rVV10 predicts that Sr<sub>2</sub>KTl<sub>3</sub>O<sub>4</sub> (No. 8) has a mean Tl–neighbor distance (3 nearest neighbors) of 2.575 Å and a mean K–neighbor distance (3 nearest neighbors) of 2.723 Å.

r2SCAN gives Cs<sub>2</sub>TlInTe<sub>2</sub> (No. 6) ((2+2) SL) a mean Tl–neighbor distance (3 nearest neighbors) of 3.199 Å and a mean In–neighbor distance (3 nearest neighbors) of 3.118 Å.